DFT results

1. NaBaTiBiO6 (space group F-43m), +1% biaxial strain in the (001) plane, other dimensions held: SCAN+rVV10 (remark: doubtful) directionally averaged hole effective mass (harmonic mean) 1.343 m_0
2. RaCaScBiO$_6$ (space group F-43m): r2SCAN meta-GGA (remark: doubtful) directionally averaged hole effective mass (harmonic mean) 1.250 m_0